compound  space group  case  experimental value  theory  result
Ra2PbFeO6  I4mm, no. 107  -  -  r²SCAN  average volume per atom 15 Å3/atom
Mn4FeCo7Si4  Amm2, no. 38  -  -  r²SCAN  magnetic moment 1.2 μB/atom
KAgSe  P4/nmm, no. 129  -  density = 4.84 g/cm³ (PbFCl type, X-ray density, X-ray diffraction)  r²SCAN  D_calc 4.80 g/cm3; energy relative to the most stable decomposition products 19 meV per atom; crystal binding energy relative to isolated atoms 2.89 eV per atom
FrBa2NpO6  P2_1, no. 4  spin polarisation off  -  r²SCAN  D_calc 7.23 g/cm3
TbPdZn  P-62m, no. 189  -  -  GGA-PBE  average volume per atom 20 Å3/atom
LiMnS2  I-42d, no. 122  -  -  r²SCAN  magnetic moment 1.0 μB/atom
SiS2OF6  P1, no. 1  -  -  r2SCAN+D4  D_calc 2.18 g/cm3
SmPb2Sn  P4/mmm, no. 123  -  -  r²SCAN  formation energy -0.4 eV per atom
FeCrF6  P21/c  -  -  r2SCAN+U fit to orders, Monte Carlo  Néel temperature from energy mapping 187 K
La2SnS5  Pbam, no. 55  -  -  GGA-PBE  average volume per atom 23 Å3/atom
ZrW2  Fd-3m  -  density = 14.31 g/cm³ (Cu2Mg type)  r²SCAN  D_calc 13.71 g/cm3; energy relative to the most stable decomposition products -135 meV per atom; crystal binding energy relative to isolated atoms 7.34 eV per atom; DOS at EF 0.39 per eV per atom
CsTiCl3  Cmcm, no. 63  -  -  r2SCAN+rVV10  magnetic moment 0.0 μB/atom
BaCaAl4O8  Imm2, no. 44  -  -  r²SCAN  magnetic moment 0.0 μB/atom
Li2LaTa2O7  I4/mmm, no. 139  -  -  r²SCAN  bulk modulus B 115 GPa
LiMgSn  P-62m, no. 189  -  -  GGA-PBE  formation energy -0.3 eV per atom
CdSnSeCl2  Cmcm  -  -  r2SCAN+rVV10  computed bandgap 2.6 eV
La3SbSe3  C2, no. 5  -  -  HSE  computed direct band gap 0.91 eV
(SOCl2)2(Cl2)  C2/m, no. 12  -  -  r²SCAN  magnetic moment 0.0 μB/atom
Sc3Co2NiC3  Cccm, no. 66  -  -  r²SCAN  magnetic moment 0.0 μB/atom
NaBa2CuO4  I4/mmm, no. 139  -  -  r²SCAN  computed bandgap 1.0 eV
Ba3V2O5I2  I4/mmm, no. 139  -  -  r2SCAN+rVV10  computed bandgap 0.4 eV
Ga4BiSb3  I-42m, no. 121  -  -  GGA-PBE  average volume per atom 31 Å3/atom
LiEuOs4P4  P4/mmm, no. 123  -  -  r²SCAN  largest atomic magnetic moment 6.83 μB; volume magnetization μ0M 0.51 T; magnitude of the spin polarisation P at the Fermi energy 14 %; energy gain of the FM state over the most stable alternative spin configuration 0.0 meV per magnetic atom
Te2Cl  Pnma, no. 62  -  -  r2SCAN+rVV10  fraction of the positive contribution to thermal expansion canceled by modes with negative Grüneisen parameters at 300 K (r2SCAN) 0.0 %